First-principles data

Sc2CuAl (P4/mmm), neutral Al vacancy, 32-atom cell by DFT-PBEsol -> density of electronic states g(E) within roughly 0.4 eV on either side of the Fermi level 0.827 states/eV per atom
Sc4RuIr3 (I4/mmm), neutral V_Ru defect, simulation box of 32 atoms by DFT-PBEsol -> density of electronic states g(E) within roughly 0.4 eV on either side of the Fermi level 0.344 states/eV per atom
MgCo2P2 (I4/mmm), Fe substituting for Co, 1 in 10 by hybrid DFT (HSE06) -> density of electronic states g(E) within roughly 0.4 eV on either side of the Fermi level 0.324 states/eV per atom
hcp Co (P63/mmc), Sb substituting for Co, 1 in 36 by DFT-PBEsol -> density of electronic states g(E) within roughly 0.4 eV on either side of the Fermi level 0.981 states/eV per atom, spin polarization near the Fermi level -45.14 %, maximum local spin moment 1.674 Bohr magnetons
Fe3Si (P4/mmm), neutral V_Fe defect (next to 4 Fe and 4 Si), simulation box of 32 atoms by DFT-PBEsol -> density of electronic states g(E) within roughly 0.4 eV on either side of the Fermi level 0.856 states/eV per atom, spin polarization near the Fermi level 14.40 %, net spin magnetic moment per cell 29.62 Bohr magnetons, maximum local spin moment 2.381 Bohr magnetons
YNi4Cd (F-43m) by DFT (r2SCAN) -> density of electronic states g(E) within roughly 0.4 eV on either side of the Fermi level 0.784 states/eV per atom
Pt7Cu (Fm-3m), Re substituting for Pt (next to 12 Pt), 1 in 28 by HSEsol -> density of electronic states g(E) within roughly 0.4 eV on either side of the Fermi level 0.692 states/eV per atom
Zr2MnIr2CuAl2 (P-4m2), Ag_Ir defect (site 1 of 2), 1 out of 8 by DFT-PBEsol -> density of electronic states g(E) within roughly 0.4 eV on either side of the Fermi level 0.547 states/eV per atom